DFT results

MgZn₄Se₄Te (space group Cm, no. 8) by DFT (PBEsol) (remark: without LO-TO splitting) → highest Γ-point phonon frequency 289 cm-1
thortveitite (Sc2Si2O7) (space group C2/m), Pb substituting for Sc, 25% Pb by HSE06 hybrid DFT → theoretical widest gap in the density of states around EF 3.643 eV, theoretical HOMO-LUMO energy gap ΔEHL 0.000 eV
CaNi₂P₄(010) (space group Fddd, no. 70), 6.9 Å thin film by HISS → work function φ 3.93 eV
NaRhS₂ (space group P3̄m1, no. 164) by HSE06 hybrid DFT → K0 76 GPa
Co2FeSi (space group Fm-3m) by PBEsol+DMFT → theoretical VBM–CBM gap 0.00 eV
Ba₂Sr₂P₂O(100) (space group I4/mmm, no. 139), 12.1 Å thin film by r2SCAN meta-GGA → valence band maximum below the vacuum level 2.25 eV
Pt₂Pd₇ (space group P3̄1m, no. 162) by EAM (force field) → lowest optical-branch frequency at the BZ center (negative for an imaginary mode) 73.58 cm-1
Ta₇Mo(100) (space group I4/mmm, no. 139), 6.9 Å thin film by DFT (PBEsol) (remark: doubtful) → average DOS within approximately ±0.2 eV of the Fermi level 1.210 states/eV per atom
PuAl₂ (space group Fd3̄m, no. 227), hafnium-on-plutonium substitution, substituted fraction x = 1/16 by r2SCAN meta-GGA (remark: doubtful: the cell isn't fully relaxed) → substitution energy E_sub -1.08 eV
TiTa₂Ge₂(100) (space group P4/mbm, no. 127), 6.7 Å thin film by r2SCAN+SOC (remark: doubtful: it includes the strain energy of another functional's geometry) → surface energy σ 2.55 J/m2
MoPd₁₂ (space group Im3̄, no. 204) by PET-OMat-S (machine-learned potential) → K0 154 GPa
Cu₃SbSe₄ (space group I4̄2m, no. 121), phosphorus-on-antimony substitution, substituted fraction x = 1/4 by PET-OMAD-S (machine-learned potential) → substitution energy E_sub 0.24 eV